Calculated properties

Ta3C2 (R-3m), Sc substituting for Ta (6-fold site), 1 in 21
functional: r2SCAN
unit-cell parameter a: 3.140 angstrom
lattice constant c: 22.43 angstrom
avg. dopant–NN distance (6 neighbors): 2.270 angstrom
change in average atomic volume: 0.405 %

tetragonal ordered Mg$_{0.25}$Cd$_{0.25}$Zn$_{0.5}$O (I$\bar{4}$, #82)
functional: r2SCAN
unit-cell parameter a: 4.691 angstrom
lattice constant c: 9.299 angstrom

BaPtPdAl2 (Cmme), Rb substituting for Ba, 1 in 6
functional: PBEsol
unit-cell parameter a: 6.289 angstrom
length of lattice vector b: 6.315 angstrom
lattice constant c: 10.31 angstrom
avg. dopant–NN distance (18 neighbors): 3.459 angstrom
change in average atomic volume: -0.159 %

Ta3CN2 (P-6m2), Si substituting for C, 25% Si
functional: r2SCAN
unit-cell parameter a: 2.966 angstrom
lattice constant c: 17.90 angstrom
avg. dopant–NN distance (6 neighbors): 2.691 angstrom
change in average atomic volume: 3.319 %

rhombohedral IrRh$_2$In$_4$ (R$\bar{3}$m, #166)
functional: r2SCAN
unit-cell parameter a: 4.513 angstrom
lattice constant c: 21.86 angstrom
D$_{calc}$: 11.08 g/cm³
nearest-neighbor distance averaged over all atoms: 2.724 angstrom
shortest interatomic contact: 2.705 angstrom

WRhNi6 (I4/mmm)
functional: PBEsol
unit-cell parameter a: 3.644 angstrom
lattice constant c: 13.76 angstrom
D$_{calc}$: 11.61 g/cm³
nearest-neighbor distance averaged over all atoms: 2.472 angstrom
shortest interatomic contact: 2.445 angstrom

rhombohedral Ga$_4$BAs$_3$Sb$_2$ (R3m, #160)
functional: r2SCAN
unit-cell parameter a: 4.014 angstrom
lattice constant c: 49.45 angstrom

tetragonal La$_2$Pt$_4$InSi$_3$ (P$\bar{4}$m2, #115)
functional: r2SCAN
unit-cell parameter a: 4.339 angstrom
lattice constant c: 10.26 angstrom

rhombohedral TeO$_3$ (tellurium(VI) oxide) (R$\bar{3}$c, #167), Re on the Te site, sublattice concentration 1/8
functional: r2SCAN
unit-cell parameter a: 4.960 angstrom
lattice constant c: 13.11 angstrom
avg. dopant–NN distance (6 neighbors): 1.881 angstrom
change in average atomic volume: 0.883 %

rhombohedral Hf$_6$TiN$_7$ (R$\bar{3}$m, #166)
functional: r2SCAN
unit-cell parameter a: 3.178 angstrom
lattice constant c: 54.32 angstrom

cubic ordered Cs$_{0.75}$Rb$_{0.25}$Br (Im$\bar{3}$m, #229)
functional: r2SCAN
unit-cell parameter a: 8.567 angstrom

SiTe (Cmc21)
functional: HSE06+D3
unit-cell parameter a: 3.815 angstrom
length of lattice vector b: 14.96 angstrom
lattice constant c: 4.051 angstrom
D$_{calc}$: 4.473 g/cm³
nearest-neighbor distance averaged over all atoms: 2.445 angstrom
average layer-to-layer distance: 7.480 angstrom

monoclinic SnPtSe$_4$ (C2/m, #12)
functional: r2SCAN+D3(BJ)
unit-cell parameter a: 11.79 angstrom
length of lattice vector b: 3.774 angstrom
lattice constant c: 6.506 angstrom

Ga5AlP6 (P-4m2), Mg substituting for Ga (site 3 of 3), 1 in 20
functional: r2SCAN
unit-cell parameter a: 3.861 angstrom
lattice constant c: 16.47 angstrom
avg. dopant–NN distance (4 neighbors): 2.473 angstrom
change in average atomic volume: 0.744 %

orthorhombic Ba$_2$Zn$_3$In$_4$Ga (C222, #21)
functional: PBEsol
unit-cell parameter a: 6.545 angstrom
length of lattice vector b: 6.576 angstrom
lattice constant c: 11.46 angstrom

orthorhombic La$_2$Cu$_2$O$_5$ (Pbam, #55), Ca on the La site, sublattice concentration 1/8
functional: r2SCAN
unit-cell parameter a: 5.443 angstrom
length of lattice vector b: 10.46 angstrom
lattice constant c: 3.869 angstrom
avg. dopant–NN distance (10 neighbors): 2.688 angstrom
change in average atomic volume: -0.915 %